Computed values

KB3S5 (P1, no. 1); BEEF-vdW (remark: without LO-TO splitting); top zone-centre optical mode 946 cm^-1
LaAl4AgS8 (R3m, no. 160); r²SCAN (remark: without LO-TO splitting); top zone-centre optical mode 461 cm^-1
CsMgZn3Sb3 (Pmm2); r²SCAN (remark: without LO-TO splitting); top zone-centre optical mode 263 cm^-1
AgCaAsO4 (I-4, no. 82); MACE-MPA-0 (machine-learned potential) (remark: without LO-TO splitting); top zone-centre optical mode 782 cm^-1
RbMg4P2As (P4/mmm, no. 123), +3.6% uniaxial strain along [100], other dimensions held; r²SCAN (remark: without LO-TO splitting); top zone-centre optical mode 359 cm^-1
Sr3Ca3GeO8 (C2/m); GGA-PBEsol (remark: without LO-TO splitting); top zone-centre optical mode 530 cm^-1
SnHg3SeTe3 (R3m, no. 160); PET-OMAD-S (machine-learned potential) (remark: without LO-TO splitting); top zone-centre optical mode 140 cm^-1
Si2Ge3C (Imm2, no. 44); GGA-PBEsol (remark: without LO-TO splitting); top zone-centre optical mode 644 cm^-1
B2NP (R3m, no. 160); SevenNet-l3i5 (machine-learned potential) (remark: doubtful: it relaxed to a cell whose proportions differ from the given one's by over 8%; without LO-TO splitting); top zone-centre optical mode 1021 cm^-1
GaAuBi2 (R3m, no. 160), at 3 GPa; r²SCAN (remark: without LO-TO splitting); top zone-centre optical mode 186 cm^-1
BaSrCu3O5 (Amm2, no. 38); r²SCAN (remark: without LO-TO splitting); top zone-centre optical mode 601 cm^-1
Ta2WO8 (Cm, no. 8), +2.25% biaxial strain in the (001) plane, other dimensions held; GGA-PBEsol (remark: without LO-TO splitting); top zone-centre optical mode 885 cm^-1
Ag2ZnGeS4 (I-42m); MACE-MPA-0 (machine-learned potential) (remark: without LO-TO splitting); top zone-centre optical mode 330 cm^-1
Zn5Tl2S8 (I-4m2, no. 119); GGA-PBEsol (remark: without LO-TO splitting); top zone-centre optical mode 319 cm^-1
Cd3Zn2STe4 (Cm, no. 8), -3.6% biaxial strain in the (010) plane, other dimensions held; HSE (remark: without LO-TO splitting); top zone-centre optical mode 313 cm^-1
La4Lu2O9 (P-3m1, no. 164); MACE-MPA-0 (machine-learned potential) (remark: without LO-TO splitting); top zone-centre optical mode 531 cm^-1
Mg2Zr2Zn (I4/mmm, no. 139); PET-MAD-S 1.6 (machine-learned potential) (remark: without LO-TO splitting); top zone-centre optical mode 258 cm^-1
Mg2Ge3S3Se2 (R-3m, no. 166); GGA-PBEsol (remark: without LO-TO splitting); top zone-centre optical mode 319 cm^-1
Ca2AuGa3 (Cm, no. 8); r²SCAN (remark: without LO-TO splitting); top zone-centre optical mode 213 cm^-1
rhombohedral LaCuO3; r²SCAN (remark: without LO-TO splitting); top zone-centre optical mode 592 cm^-1
trirutile-type MgBi2O6, +0.5% biaxial strain in the (001) plane; PET-OMat-S (machine-learned potential) (remark: without LO-TO splitting); top zone-centre optical mode 614 cm^-1
Ru3ZnSi2 (P4/mmm); PET-MAD-S 1.6 (machine-learned potential) (remark: without LO-TO splitting); top zone-centre optical mode 394 cm^-1
Ba2OBrI (C2/m, no. 12); SevenNet-l3i5 (machine-learned potential) (remark: without LO-TO splitting); top zone-centre optical mode 393 cm^-1
Cd3Hg2STe4 (Imm2, no. 44); r²SCAN (remark: without LO-TO splitting); top zone-centre optical mode 228 cm^-1